When the β-Ga2O3(100)–MgB2 interface is calculated with r2SCAN with HSE06 band edges (remark: this method failed its lab check), the electron barrier is 0.17 eV and the hole barrier is 4.02 eV. When a Nb3Si gate on a-Al2O3 is calculated with DFT (r2SCAN) (remark: a learned potential made the glass), the work function of the parted electrode is 3.748 eV and the unrelaxed work of separation is 1.813 J/m².